crystal  case  theory  remark  result
gas-phase dissociative electron attachment e⁻ + HfMe4 → HfMe3⁻ + CH3  -  CCSD(T)//ωB97X-D3(BJ)  not checked against measurements  reaction threshold energy from thermochemistry at 0 K 2.82 eV
a-InGaZnO4 cooled at a rate of 270 × 10¹² K/s  O atom (neighbours Ga at 1.82 Å (which has 4 O), In at 2.14 Å (5 O), In at 2.20 Å (6 O)), defect-free, quenched sample 4  r2SCAN ΔSCF  not checked against measurements; a learned potential made the glass  O 1s chemical shift in binding energy, referenced to the average of all O sites in the defect-free film -0.43 eV
hydroxylated (-111) facet of monoclinic HfO2 holding 2.3 H2O molecules per nm² alongside 2.3 terminal and 2.3 bridging OH groups per nm²  band of the wag of OH2 bonded to Hf (mixed with the rock of OH2 bonded to Hf; the higher in wavenumber of 2 such; 3 modes per cell), 1.3 nm² cell  PBEsol  such values missed their lab check in r2SCAN+rVV10  harmonic freq. (intensity-weighted avg.) 1108 cm⁻¹
aqueous conversion of [YF3(H2O)4] (capped octahedral, singlet) to [YF3(H2O)3] (octahedral, singlet)  balanced by liquid water  PBE0-D3(BJ)/SMD//B3LYP-D4 with no outer waters  not checked against measurements  change in standard Gibbs free energy at 25 °C -7.8 kJ mol⁻¹
an extra F atom in amorphous Ti35Al15N50  mean over cells, without zero-point energy  PBEsol on rescaled r2SCAN geometries  not checked against measurements; the glass itself settled at a saddle, which makes this unsure; a most stable site has a host atom moved to another place, and a lower one may have been missed; for H in metallic glasses such barriers are mostly above the measured ones; a learned potential made the glass  activation energy of the diffusion coefficient 2.59 eV
a Si dangling bond (backed by two C and one N) near the interface of nitrided SiO2 on 4H-SiC(11-20)  0.6 Å into the 4H-SiC from interface 2, total charge 0, reaction: Si• + NH3 → Si-NH2 + H  LC-ωPBE  one path at one site in one model; the bonds that change differ from those named; an end point may not be fully relaxed; not checked against measurements  initial-state energy relative to the isolated neutral dangling bond and gas-phase NH3 -0.31 eV; relative energy of the transition state (zero: separated neutral dangling bond and NH3 gas molecule) 1.35 eV; energy change from the isolated neutral dangling bond and gaseous NH3 to the final state 0.65 eV
gas-phase dissociative electron attachment e⁻ + SiH2Et → SiHEt + H⁻  -  PBE0-D3(BJ)//ωB97X-D3(BJ)  not checked against measurements  reaction threshold energy from thermochemistry at 0 K 2.35 eV
amorphous In-Ga-Zn oxide (In:Ga:Zn = 1:3:6)  O atom (neighbours Ga at 1.89 Å (which has 4 O), Ga at 1.90 Å (4 O), Ga at 1.91 Å (4 O)), defect-free, quenched sample 4, 1 eV broadening, energy scale calibrated to ZnO's measured peak  r2SCAN with a full core hole  not checked against measurements; a learned potential made the glass  σ_peak of the O K-edge absorption (single peak) 1.21 Mb
bond scission of adsorbed SiH3SiH2SiH2 that gives SiH2SiH2* and SiH3* on the Si-terminated (110) surface of Mo5Si3  -  harmonic transition-state theory on RPBE//rev-vdW-DF2  -  common logarithm of the rate constant of the back reaction in s⁻¹ per site, at 300 °C and unit coverages -0.3
gas-phase reaction Cu(nacnac)(NCMe) → Cu(nacnac) + MeCN  NCMe: acetonitrile, nacnac: N,N'-dimethyl-2,4-pentanediiminato  a collision-limit estimate on ωB97M(2)//PBE0-D3(BJ)  not checked against measurements  log10(k∞,max/s⁻¹) at 200 °C 6.7; log10(k∞,max/s⁻¹) at 300 °C 8.5; log10(k∞,max/s⁻¹) at 400 °C 9.7
amorphous Si3N4 with 4.3 NH2 and 4.3 NH per nm²  reaction N-[C2H6ClSi]* + HfCl4 → N-HfCl3* + [C2H6ClSi]Cl at a full inhibitor layer of dichlorodimethylsilane (bound by SiMe2Cl2 + H* → SiC2H6Cl* + HCl; 2.6 per nm²), 1.16 nm² cell  r2SCAN+rVV10  not checked against measurements; its edge-sharing tetrahedra may be unusually reactive; one patch of a glass that a learned potential made; the slab has a lower form  energy of the adsorbed products relative to the separated reactants 0.43 eV; ΔE, separated reactants → separated products 0.68 eV
Al2SiO5 in the amorphous state  reaction Si-O + NH3 → Si-NH2 + H-O of one molecule with one Si-O bond, at one 1.57 Å bond picked for a low transition state, with the attacked Si bonded to 4 O, and the leaving O to 1 Si and 1 Al at an angle of 147° to the bond  r2SCAN+rVV10  not checked against measurements; a learned potential made the glass; other bonds change too; the search is unsure in glasses with a metal  ΔE(free molecule + empty glass → pre-reaction complex) -0.84 eV